{"compound": "B4N3As", "space_group": "P3m1", "system": "(0001) biaxial strain, ε = +1.2%", "method": "hybrid DFT (HSE06)", "theoretical electronic band gap [eV]": 0.00}
{"compound": "Hf3C", "space_group": "Immm", "system": "using the Ti3C cell parameters", "method": "hybrid DFT (HSE06)", "theoretical electronic band gap [eV]": 0.00}
{"compound": "PtTa", "space_group": "Pmma", "system": "+2% axial strain along [001] at fixed cross-section", "method": "hybrid DFT (HSE06)", "remark": "without LO-TO splitting", "highest Γ-point phonon frequency [cm^-1]": 176}
{"compound": "Zn2Cd2MgSe5", "space_group": "R3m", "method": "DFT (PBEsol)", "θD from the mean sound velocity [K]": 216.8}
{"compound": "CuAgBa2As2", "space_group": "P-6m2", "method": "MS1", "cell volume per atom [Å³ per atom]": 26.6}
{"compound": "Ag2SrSe2", "space_group": "P-3m1", "method": "DFT (PBEsol)", "lowest q = 0 optical phonon frequency ν_opt (minus sign if imaginary) [cm^-1]": 49.99}
{"compound": "ScLaNa2SeS3", "space_group": "Pm", "system": "(010) biaxial strain, ε = +2%", "method": "r²SCAN50", "theoretical Eg (direct) [eV]": 5.314, "ΔE vs. the undeformed cell [meV per atom]": 5.609, "direction-averaged in-plane stress σip (positive for tension) [GPa]": 1.864}
{"compound": "Sn7C", "space_group": "Pmm2", "method": "DFT (r2SCAN)", "remark": "without LO-TO splitting", "highest Γ-point phonon frequency [cm^-1]": 498}
{"compound": "Hg4PbS3Se2", "space_group": "C2/m", "method": "PET-OMat-S (machine-learned potential)", "lowest q = 0 optical phonon frequency ν_opt (minus sign if imaginary) [cm^-1]": -94.34}
{"compound": "HfNb2C3", "space_group": "Immm", "method": "hybrid DFT (HSE06)", "theoretical electronic band gap [eV]": 0.00}
{"compound": "MnFe2Co3", "space_group": "P4/mmm", "system": "-1.2% biaxial strain in the (110) plane", "method": "MACE-MPA-0 (machine-learned potential)", "cell volume per atom [Å³ per atom]": 11.6}
{"compound": "Pt3Ag2", "space_group": "C2/m", "method": "WC", "theoretical electronic band gap [eV]": 0.00}
{"compound": "Pb2Sb2STe4", "space_group": "R3m", "method": "rVV10", "theoretical Eg (direct) [eV]": 0.338}
{"compound": "In2SnTi5O2", "space_group": "I4/mmm", "method": "DFT (r2SCAN)", "remark": "doubtful: the cell and its end members may not have kept one structure", "formation energy referenced to the Pm-3m phases of Ti3InO and Sn3InO [meV per atom]": 10.98}
{"compound": "CoCu2Ru2", "space_group": "Immm", "method": "DFT (PBEsol)", "remark": "without LO-TO splitting", "highest Γ-point phonon frequency [cm^-1]": 253}
{"compound": "AlRh2Mg", "space_group": "P4/mmm", "method": "DFT (PBEsol)", "ρ(300 K) [μΩ-cm]": 3.1}
{"compound": "Ga2In2AsP3", "space_group": "C2", "method": "PET-OMAD-S (machine-learned potential)", "formation enthalpy [eV atom⁻¹]": -0.28}
{"compound": "Ag2CaS2", "space_group": "I4_1/amd", "method": "MS-PBEl", "conduction-band effective mass [m_e]": 0.23}
{"compound": "Ti3Ir2Pt", "space_group": "P4/mmm", "system": "+2.4% biaxial strain in the (001) plane", "method": "DFT (PBEsol)", "remark": "without LO-TO splitting", "highest Γ-point phonon frequency [cm^-1]": 302}
{"compound": "Zn3Hg2Te5", "space_group": "R3m", "method": "hybrid DFT (HSE06)", "theoretical Eg (direct) [eV]": 0.950, "harmonic mean of the directional hole effective masses [m_e]": 0.172}
{"compound": "AgPN2", "space_group": "I-42d", "method": "GAM", "lowest q = 0 optical phonon frequency ν_opt (minus sign if imaginary) [cm^-1]": 91.27, "mean high-frequency relative permittivity": 5.536, "polarization-averaged long-wavelength refractive index": 2.353, "optical anisotropy Δn (ne − no)": -0.052}
{"compound": "CuHfSc2", "space_group": "P4/mmm", "method": "r²SCAN+SOC", "N(E) within ~0.2 eV of EF [states/eV per atom]": 0.950}
{"compound": "AlNaCs2Cl6", "space_group": "Fm-3m", "method": "PBEsol+D3(BJ)", "cell volume per atom [Å³ per atom]": 25.3}
{"compound": "Cr3Si", "space_group": "Fm-3m", "method": "DFT (PBEsol)", "remark": "without LO-TO splitting", "highest Γ-point phonon frequency [cm^-1]": 389}